Computed values

At the rSCAN level, Ti$_{3}$SiC (Pm$\bar{3}$m) (cell parameters taken from Ti$_{3}$GaC) shows a density of states within about 0.2 eV of the Fermi energy of 0.993 states/eV per atom.
At the PBEsol level, LiPbCl$_{3}$ (Pm) shows a static dielectric constant of 12.1.
At the HSEsol level, IrNiSi$_{2}$ (Pmm2) shows a cell volume per atom of 12.2 Å³/atom.
According to BLYP, InGa$_{2}$Ge (R$\bar{3}$m) has a density of states within about 0.2 eV of the Fermi energy of 0.428 states/eV per atom and a mean Fermi velocity ⟨v$_{F}$⟩ of 10.76 10⁵ m/s.